At the PBEsol level, Ta3SnS6 (P63/mcm) (-0.8% biaxial strain in the (11-20) plane) shows an energy difference ΔE with respect to the unstrained lattice of 1.386 meV/atom and a mean in-plane stress (negative in compression) of -1.260 GPa.

According to MACE-MPA-0 (machine-learned potential), WSr$_2$O$_5$ (Pnma) (+1% biaxial strain in the (001) plane) has an energy difference ΔE with respect to the unstrained lattice of 1.434 meV/atom and a mean in-plane stress (negative in compression) of 1.564 GPa.

According to PBEsol, 2H delafossite copper(I) gallium oxide (+3% biaxial strain in the (0001) plane) has an energy difference ΔE with respect to the unstrained lattice of 16.08 meV/atom and a mean in-plane stress (negative in compression) of 7.461 GPa.

According to rigid-ion Morse (force field), Ti$_3$ZrO$_8$ (Pm) (-1% uniaxial strain along [100]) has an energy difference ΔE with respect to the unstrained lattice of -0.076 meV/atom and a σ$_{uniaxial}$ (tensile > 0) of 0.023 GPa.

At the PBE level, FeTeSe (Pmn2$_1$) (+2% biaxial strain in the (001) plane, other dimensions held) (remark: doubtful) shows an energy difference ΔE with respect to the unstrained lattice of 11.72 meV/atom.

At the MACE-MPA-0 (machine-learned potential) level, Pd$_5$Pt$_3$ (Cmm2) (-1% biaxial strain in the (001) plane) shows an energy difference ΔE with respect to the unstrained lattice of 2.879 meV/atom and a mean in-plane stress (negative in compression) of -2.982 GPa.

At the PET-OMAD-S (machine-learned potential) level, an isolated sheet of Bi$_4$S$_3$Te$_3$ (+3% uniaxial strain in its plane, at right angles to a shortest lattice vector, other dimensions held) shows an energy difference ΔE with respect to the unstrained lattice of 4.069 meV/atom and a uniaxial stress (tension positive) of 1.425 N/m.

According to PET-OMat-S (machine-learned potential), Be$_2$KBO$_3$F$_2$ (R$\bar{3}$c) (+2.4% uniaxial strain along [0001], other dimensions held) has an energy difference ΔE with respect to the unstrained lattice of 0.661 meV/atom and a σ$_{uniaxial}$ (tensile > 0) of 0.722 GPa.

At the vdW-DF level, GaInP$_2$ (P3m1) (+4.5% biaxial strain in the (0001) plane) shows an energy difference ΔE with respect to the unstrained lattice of 37.00 meV/atom and a mean in-plane stress (negative in compression) of 4.743 GPa.

At the MACE-MPA-0 (machine-learned potential) level, cristobalite-type boron orthophosphate (I$\bar{4}$) (-0.5% uniaxial strain along [110]) shows an energy difference ΔE with respect to the unstrained lattice of 0.084 meV/atom and a σ$_{uniaxial}$ (tensile > 0) of -0.479 GPa.

At the r2SCAN level, HfZrPb$_2$O$_6$ (Pmm2) (+2% biaxial strain in the (001) plane, other dimensions held) shows an energy difference ΔE with respect to the unstrained lattice of 11.38 meV/atom and a mean in-plane stress (negative in compression) of 6.401 GPa.

According to PET-OMat-S (machine-learned potential), Ti$_3$NbSi$_8$ (Pmm2) (+1% uniaxial strain along [100]) has an energy difference ΔE with respect to the unstrained lattice of 0.919 meV/atom and a σ$_{uniaxial}$ (tensile > 0) of 2.029 GPa.

According to PET-OMAD-S (machine-learned potential), ReAl6 (Cmcm) (+2.4% uniaxial strain along [100], other dimensions held) has an energy difference ΔE with respect to the unstrained lattice of 5.665 meV/atom and a σ$_{uniaxial}$ (tensile > 0) of 4.561 GPa.

At the PET-OMat-S (machine-learned potential) level, zirconium(IV) oxide (ZrO$_2$) (P4$_2$/nmc) (-1% uniaxial strain along [110]) shows an energy difference ΔE with respect to the unstrained lattice of 1.439 meV/atom and a σ$_{uniaxial}$ (tensile > 0) of -3.950 GPa.

At the PET-OMat-S (machine-learned potential) level, Zr$_2$SrBaO$_6$ (Amm2) (+3% biaxial strain in the (010) plane) shows an energy difference ΔE with respect to the unstrained lattice of 21.16 meV/atom and a mean in-plane stress (negative in compression) of 7.074 GPa.

According to PET-MAD-S 1.6 (machine-learned potential), SnTiBa$_2$O$_6$ (Amm2) (+0.8% uniaxial strain along [001]) has an energy difference ΔE with respect to the unstrained lattice of 0.539 meV/atom and a σ$_{uniaxial}$ (tensile > 0) of 1.605 GPa.

At the GFN1-xTB (tight binding) level, GaIn$_2$N$_3$ (P3m1) (-4.5% biaxial strain in the (0001) plane, other dimensions held) shows an energy difference ΔE with respect to the unstrained lattice of 41.74 meV/atom and a mean in-plane stress (negative in compression) of -10.44 GPa.

According to PBEsol, Ga$_2$S$_2$Te (I4$_1$md) (+1.2% biaxial strain in the (001) plane) has an energy difference ΔE with respect to the unstrained lattice of 1.184 meV/atom and a mean in-plane stress (negative in compression) of 0.747 GPa.

At the PBE level, Ga$_3$InO$_6$ (Cm) (+1.2% biaxial strain in the (100) plane) shows an energy difference ΔE with respect to the unstrained lattice of 1.497 meV/atom and a mean in-plane stress (negative in compression) of 1.754 GPa.

At the EAM (force field) level, FeNi$_3$ (R$\bar{3}$m) (-2% uniaxial strain along [11-20]) shows an energy difference ΔE with respect to the unstrained lattice of 2.835 meV/atom and a σ$_{uniaxial}$ (tensile > 0) of -4.514 GPa.

According to PET-OMat-S (machine-learned potential), In$_2$CS (R3m) (-2% biaxial strain in the (0001) plane) has an energy difference ΔE with respect to the unstrained lattice of 8.864 meV/atom and a mean in-plane stress (negative in compression) of -3.452 GPa.

According to PET-OMat-S+D3(BJ) (machine-learned potential), SnHf$_2$SiO$_8$ (P$\bar{1}$) (+0.5% biaxial strain in the (010) plane) has an energy difference ΔE with respect to the unstrained lattice of 0.652 meV/atom and a mean in-plane stress (negative in compression) of 1.826 GPa.

At the PBEsol level, CdHgSSe (P3m1) (+1.6% uniaxial strain along [0001]) shows an energy difference ΔE with respect to the unstrained lattice of 1.259 meV/atom and a σ$_{uniaxial}$ (tensile > 0) of 1.033 GPa.

At the PBEsol level, InAlN2 (Cm) (+2.4% biaxial strain in the (100) plane) shows an energy difference ΔE with respect to the unstrained lattice of 13.61 meV/atom and a mean in-plane stress (negative in compression) of 7.194 GPa.

At the EDIP (force field) level, carborundum (SiC) (P3m1) (+3% biaxial strain in the (10-10) plane, other dimensions held) shows an energy difference ΔE with respect to the unstrained lattice of 32.00 meV/atom and a mean in-plane stress (negative in compression) of 15.88 GPa.

At the PET-MAD-S 1.6+D3(BJ) (machine-learned potential) level, hexagonal perovskite caesium magnesium chloride (+1% biaxial strain in the (0001) plane, other dimensions held) shows an energy difference ΔE with respect to the unstrained lattice of 0.753 meV/atom and a mean in-plane stress (negative in compression) of 0.420 GPa.

At the PET-MAD-S 1.6 (machine-learned potential) level, B2 CdAu (+0.8% biaxial strain in the (001) plane) shows an energy difference ΔE with respect to the unstrained lattice of -0.048 meV/atom and a mean in-plane stress (negative in compression) of 0.021 GPa.

At the SevenNet-0 (machine-learned potential) level, HfZr3N4 (C2/m) (+0.8% uniaxial strain along [010]) shows an energy difference ΔE with respect to the unstrained lattice of 0.561 meV/atom and a σ$_{uniaxial}$ (tensile > 0) of 1.846 GPa.

At the LDA level, HgZnTe$_2$ (P$\bar{4}$m2) (+1.5% biaxial strain in the (001) plane, other dimensions held) shows an energy difference ΔE with respect to the unstrained lattice of 4.713 meV/atom and a mean in-plane stress (negative in compression) of 1.577 GPa.

At the PET-MAD-S 1.6 (machine-learned potential) level, In$_6$SbAs$_2$P$_3$ (P31m) (-2% biaxial strain in the (0001) plane) shows an energy difference ΔE with respect to the unstrained lattice of 8.664 meV/atom and a mean in-plane stress (negative in compression) of -2.539 GPa.

According to PET-OMAD-S+D3(BJ) (machine-learned potential), Si$_2$GeO$_6$ (C222) (+2% biaxial strain in the (001) plane) has an energy difference ΔE with respect to the unstrained lattice of 3.927 meV/atom and a mean in-plane stress (negative in compression) of 2.163 GPa.

At the MACE-MPA-0 (machine-learned potential) level, ZrTi2N3 (I4/mmm) (-4.5% uniaxial strain along [100]) shows an energy difference ΔE with respect to the unstrained lattice of 23.75 meV/atom and a σ$_{uniaxial}$ (tensile > 0) of -16.21 GPa.